Calculated properties

At the binary-encounter-Bethe (BEB) theory on G0W0 levels//ωB97X-D3(BJ) level, gaseous ZrCl2(OH)2 (name: dichlorodihydroxozirconium) (remark: not checked against measurements) shows an electron-impact total ionization cross section (TICS) at 100 eV of 14.8 Å², an electron-impact total ionization cross section (TICS) at 200 eV of 11.9 Å², an electron-impact total ionization cross section (TICS) at 500 eV of 7.07 Å² and an electron-impact total ionization cross section (TICS) at 1000 eV of 4.30 Å². According to binary-encounter-Bethe (BEB) theory on G0W0 levels//ωB97X-D3(BJ), gaseous In(NCO)3 (name: tris(isocyanato)indium) (remark: not checked against measurements) has an electron-impact total ionization cross section (TICS) at 100 eV of 17.1 Å², an electron-impact total ionization cross section (TICS) at 200 eV of 14.8 Å², an electron-impact total ionization cross section (TICS) at 500 eV of 9.32 Å² and an electron-impact total ionization cross section (TICS) at 1000 eV of 5.83 Å².